First-principles data

RuAl2 (space group Fddd), (010) surface, 10.0 Å film | GGA-PBEsol | surface energy 2.64 J m-2
PdNi3 (space group R-3m) | GGA-PBEsol | V/N 11.6 Å³/atom
Zr5Te4 (space group I4/m), substitutional vanadium on the Zr site (12-fold site), 1 out of 15 | r²SCAN | substitution energy 1.13 eV
Pt2Ag3 (space group P42/m), (110) slab, t_film = 8.9 Å | r²SCAN+SOC | average DOS within approximately ±0.2 eV of the Fermi level 0.584 states/eV per atom
Pd4AuCu, (110)-oriented slab, ~12 Å thick, outermost Au replaced by Cd | optPBE-vdW | average DOS within approximately ±0.2 eV of the Fermi level 1.205 states/eV per atom
Ni5Cu4 (space group I4/mmm), (001) surface, 7.0 Å film | GGA-PBEsol | E_vac − EF 4.90 eV
Co7Cu3 (space group P3m1), substitutional Li on the Cu site (site 1 of 3), with 16.7% lithium | GGA-PBEsol | average DOS within approximately ±0.4 eV of the Fermi level 0.838 states/eV per atom | degree of spin polarisation around EF -45.36 % | total magnetization of the cell 21.64 μ_B | maximum atom-resolved spin moment 1.667 μ_B
YPdGe2 (space group Cmcm), (001) surface, 4.3 Å film | GGA-PBEsol | surface energy 1.16 J m-2
Sn2SSe3 (space group Cm) | r²SCAN+rVV10 (remark: doubtful: it includes the strain energy of another functional's geometry) | formation energy from the elements -0.48 eV per atom
Fe2CoGaC (space group P2/m), substitutional Zn on the Ga site, 1 out of 6 | PBEsol+DMFT | largest long-lived d-shell local moment in the paramagnetic state 1.049 μ_B | max. instantaneous d moment 1.977 μ_B
W2Ir9Pt (space group P4/mmm), neutral Ir vacancy (site 3 of 4), 48-atom cell, from the pure elements | PET-OMat-S (machine-learned potential) | defect formation enthalpy ΔHf 2.82 eV
VW3N4 (space group Imm2) | SevenNet-l3i5 (machine-learned potential) | modulus of rigidity (Hill average) 90.80 GPa | E_Hill 246.6 GPa | Poisson's ratio (Voigt–Reuss–Hill average) 0.358 | polycrystalline longitudinal elastic wave velocity vl 5.500 km/s | isotropic aggregate VS 2.589 km/s | Debye temperature from elastic wave velocities 401.5 K